When amorphous Ti–Al–C (40 at.% Ti, 35 at.% Al and 25 at.% C) is calculated with r²SCAN (remark: a learned potential made the glass; this method failed its lab check), the κ_total(600 K) is 7.59 W/(m K).